Computed values

r2SCAN+D3(BJ) predicts that 4H-SiC (P63mc) (remark: doubtful: it includes the strain energy of another functional's geometry) has a relative total energy (R3m phase taken as zero) of 0.16 meV/atom.